DFT results

InCdF3 (space group Pm-3m) | GGA-PBEsol | B0: 68 GPa